indium antimonide (InSb) [Pmna, No. 53], +1.5% uniaxial strain along [001]
functional: PET-MAD-S 1.6 (machine-learned potential)
E(ε) − E(0): 1.075 meV/atom
uniaxial stress (+ tensile, − compressive): 0.830 GPa

CdZn5Se4Te2 [P31m, No. 157], -0.8% biaxial strain in the (0001) plane
functional: PET-MAD-S 1.6+D3(BJ) (machine-learned potential)
E(ε) − E(0): 1.108 meV/atom
average in-plane stress (σ_xx + σ_yy)/2 (tensile > 0): -0.895 GPa

Pt4NiCu5 [P4/mmm, No. 123], +2% biaxial strain in the (001) plane
functional: DFT-PBEsol
E(ε) − E(0): 3.462 meV/atom
average in-plane stress (σ_xx + σ_yy)/2 (tensile > 0): 1.984 GPa

Ca2GeS4 [P2_1/m, No. 11], +2.4% uniaxial strain along [001]
functional: DFT-PBEsol
E(ε) − E(0): 2.459 meV/atom
uniaxial stress (+ tensile, − compressive): 1.556 GPa

C3Si [Pmma, No. 51], +4.5% biaxial strain in the (001) plane
functional: SevenNet-l3i5 (machine-learned potential)
remark: doubtful: it relaxed to a cell whose proportions differ from the given one's by over 8%
E(ε) − E(0): 25.45 meV/atom
average in-plane stress (σ_xx + σ_yy)/2 (tensile > 0): 11.31 GPa

BST50 (BaSrTi2O6) [P4mm, No. 99], +1.6% biaxial strain in the (001) plane
functional: DFT-PBEsol
E(ε) − E(0): 5.992 meV/atom
average in-plane stress (σ_xx + σ_yy)/2 (tensile > 0): 5.064 GPa

Sr3SnTe4 [Pmm2, No. 25], -1% uniaxial strain along [001]
functional: PET-OMat-S (machine-learned potential)
E(ε) − E(0): 0.465 meV/atom
uniaxial stress (+ tensile, − compressive): -0.390 GPa

silver aluminium sulfide (AgAlS2) [Pna2_1, No. 33], +3% uniaxial strain along [001], other dimensions held
functional: r2SCAN+SOC
E(ε) − E(0): 7.030 meV/atom
uniaxial stress (+ tensile, − compressive): 3.484 GPa

stannite Cu2HgGeS4 [I-42m], +2% biaxial strain in the (100) plane
functional: DFT-r2SCAN
E(ε) − E(0): 3.867 meV/atom
average in-plane stress (σ_xx + σ_yy)/2 (tensile > 0): 1.544 GPa

CdHgSeTe [Pmm2, No. 25], +3% biaxial strain in the (010) plane, other dimensions held
functional: LAK
E(ε) − E(0): 15.59 meV/atom
average in-plane stress (σ_xx + σ_yy)/2 (tensile > 0): 2.260 GPa

silver indium telluride (AgInTe2) [P3m1, No. 156], +0.8% biaxial strain in the (0001) plane
functional: MACE-MPA-0 (machine-learned potential)
E(ε) − E(0): 0.842 meV/atom
average in-plane stress (σ_xx + σ_yy)/2 (tensile > 0): 0.474 GPa

Zr2WTi2C5 [R3m], +2% uniaxial strain along [0001], other dimensions held
functional: PET-OMat-S (machine-learned potential)
E(ε) − E(0): 6.203 meV/atom
uniaxial stress (+ tensile, − compressive): 8.709 GPa

Mg4CuPdGe2 [P-6m2, No. 187], +2% uniaxial strain along [1-100]
functional: PET-MAD-S 1.6 (machine-learned potential)
E(ε) − E(0): 1.821 meV/atom
uniaxial stress (+ tensile, − compressive): 1.641 GPa

triiron aluminide (Fe3Al) [I4/mmm, No. 139], -3% biaxial strain in the (001) plane
functional: SevenNet-l3i5 (machine-learned potential)
E(ε) − E(0): 4.335 meV/atom
average in-plane stress (σ_xx + σ_yy)/2 (tensile > 0): -0.879 GPa

ZrSnPtSe6 [P3m1], +3% biaxial strain in the (0001) plane
functional: r2SCAN+D3(BJ)
E(ε) − E(0): 19.40 meV/atom
average in-plane stress (σ_xx + σ_yy)/2 (tensile > 0): 4.082 GPa

SrCa7Ni4 [P1, No. 1], +4.5% biaxial strain in the (100) plane, other dimensions held
functional: MACE-MPA-0 (machine-learned potential)
E(ε) − E(0): 18.48 meV/atom
average in-plane stress (σ_xx + σ_yy)/2 (tensile > 0): 1.936 GPa

In2GaAlO6 [Cm, No. 8], -0.5% biaxial strain in the (010) plane
functional: SevenNet-0 (machine-learned potential)
E(ε) − E(0): 0.446 meV/atom
average in-plane stress (σ_xx + σ_yy)/2 (tensile > 0): -1.171 GPa

C4H8N2O4 [C2/m, No. 12], +2.4% shear strain between [100] and [010]
functional: r2SCAN+D3(BJ)
E(ε) − E(0): 0.186 meV/atom
shear stress σ_s: 0.262 GPa

Sr2PtAuGa12 [I4/mmm, No. 139], +3% biaxial strain in the (100) plane, other dimensions held
functional: PET-OMat-S (machine-learned potential)
E(ε) − E(0): 13.34 meV/atom
average in-plane stress (σ_xx + σ_yy)/2 (tensile > 0): 3.194 GPa

ScIn3AlN5 [Imm2], +1% biaxial strain in the (001) plane
functional: r2SCAN+SOC
E(ε) − E(0): 1.205 meV/atom
average in-plane stress (σ_xx + σ_yy)/2 (tensile > 0): 1.357 GPa

Ru2Ni6Si3Ge [Pm, No. 6], +1% biaxial strain in the (100) plane, other dimensions held
functional: PET-MAD-S 1.6 (machine-learned potential)
E(ε) − E(0): 3.150 meV/atom
average in-plane stress (σ_xx + σ_yy)/2 (tensile > 0): 4.223 GPa

C7H6ClNO4S [P-1], -1.5% uniaxial strain along [001]
functional: rVV10
remark: doubtful: the cell may not be fully relaxed
E(ε) − E(0): 0.121 meV/atom
uniaxial stress (+ tensile, − compressive): -0.216 GPa

Ga2Mg5Bi [I4/mmm, No. 139], -0.8% biaxial strain in the (001) plane
functional: PET-OMAD-S (machine-learned potential)
E(ε) − E(0): 0.402 meV/atom
average in-plane stress (σ_xx + σ_yy)/2 (tensile > 0): -0.307 GPa

Cs2SiH6 [Fm-3m], +1% uniaxial strain along [001]
functional: DFT (LDA)
E(ε) − E(0): 0.089 meV/atom
uniaxial stress (+ tensile, − compressive): 0.233 GPa

ZrPt6Ag [P4/mmm, No. 123], -1.2% biaxial strain in the (001) plane
functional: EAM (force field)
E(ε) − E(0): 1.576 meV/atom
average in-plane stress (σ_xx + σ_yy)/2 (tensile > 0): -1.361 GPa

Mg2CdSn3O6 [Cm, No. 8], +4.5% shear strain between [100] and [010]
functional: vdW-DF2
E(ε) − E(0): 0.903 meV/atom
shear stress σ_s: 0.332 GPa

TiAgGa [P6_3/mmc, No. 194], +1.5% biaxial strain in the (0001) plane
functional: DFT-r2SCAN
remark: doubtful
E(ε) − E(0): 5.900 meV/atom

hanawaltite (Hg7O3Cl2), +2% biaxial strain in the (001) plane, other dimensions held
functional: CHGNet 0.3.0 (machine-learned potential)
E(ε) − E(0): 2.070 meV/atom
average in-plane stress (σ_xx + σ_yy)/2 (tensile > 0): 0.713 GPa

Cd2SeTe [P-4m2, No. 115], +3% uniaxial strain along [100]
functional: CHGNet 0.3.0+D3(BJ) (machine-learned potential)
E(ε) − E(0): 0.327 meV/atom
uniaxial stress (+ tensile, − compressive): -0.013 GPa

Hf4CoNi3Ge4 [I-42m], +2% biaxial strain in the (001) plane, other dimensions held
functional: PET-OMat-S (machine-learned potential)
E(ε) − E(0): 11.22 meV/atom
average in-plane stress (σ_xx + σ_yy)/2 (tensile > 0): 5.444 GPa

Ag2HgGeSe4 [Pmn2_1, No. 31], -1% biaxial strain in the (001) plane
functional: PET-OMat-S (machine-learned potential)
E(ε) − E(0): 1.173 meV/atom
average in-plane stress (σ_xx + σ_yy)/2 (tensile > 0): -0.687 GPa

rock-salt TaC [Fm-3m], +1.6% uniaxial strain along [110], other dimensions held
functional: MACE-MPA-0 (machine-learned potential)
E(ε) − E(0): 5.623 meV/atom
uniaxial stress (+ tensile, − compressive): 9.897 GPa